DFT results

In2AsP; HSE with spin-orbit coupling, exact exchange interpolated by composition; min(ΔEΓX, ΔEΓL): 0.982 eV
+0.45%-strained Ga3InAs4; HSE with spin-orbit coupling, exact exchange interpolated by composition; min(ΔEΓX, ΔEΓL): 0.564 eV
+0.5%-strained Ga2AsSb; HSE with spin-orbit coupling, exact exchange interpolated by composition; min(ΔEΓX, ΔEΓL): 0.146 eV